GeSi3O8 (space group C2, monoclinic), aluminum-on-silicon substitution (site 1 of 2), 1 in 6 by revTPSS (remark: doubtful: it includes the strain energy of another functional's geometry) => substitution energy 2.58 eV
InGaPAs (space group P3m1), Pb substituting for In (next to 3 As and 1 P), 1 in 8 by PET-OMat-S (machine-learned potential) => substitution energy 1.04 eV
Mg2SnPCl3 (space group P4/mmm, tetragonal), aluminum-on-tin substitution, 1 in 4 by DFT (PBE) => substitution energy -0.87 eV
K3BiO3 (space group P2_13, cubic), lead-on-bismuth substitution, 1 in 4 by DFT (PBEsol) => substitution energy 1.52 eV
VW2Ge3Si3 (space group Cm), As substituting for Si (next to 2 Ge, 3 Si, 2 V and 3 W), 1 in 9 by DFT (PBE) (remark: doubtful: it includes the strain energy of another functional's geometry) => substitution energy 0.60 eV
Mg2AsH (space group P4/mmm), Ge substituting for As, 1 in 8 by DFT (PBEsol) => substitution energy 1.37 eV
Ti2PbC MAX phase, magnesium-on-titanium substitution, 1 in 16 by MACE-MPA-0 (machine-learned potential) => substitution energy 1.97 eV
Ta2NbIr (space group Fm-3m, cubic), tungsten-on-niobium substitution, 1 in 8 by DFT (PBEsol) => substitution energy 0.43 eV
Ba2NbTiO6 (space group P4/mmm), K substituting for Ba, 1 in 6 by SevenNet-l3i5 (machine-learned potential) => substitution energy 1.40 eV
Ta2PdS6 (space group C2/m, monoclinic), phosphorus-on-sulfur substitution (site 1 of 3), 1 in 18 by DFT (LDA) (remark: doubtful: it includes the strain energy of another functional's geometry) => substitution energy 1.97 eV
LiCa2Tl (space group Fm-3m, cubic), magnesium-on-thallium substitution, 1 in 8 by DFT (PBE) (remark: doubtful: it includes the strain energy of another functional's geometry) => substitution energy 0.97 eV
Ti4C3N (space group R-3m, rhombohedral), chlorine-on-nitrogen substitution, 1 in 4 by DFT (PBE) => substitution energy 3.31 eV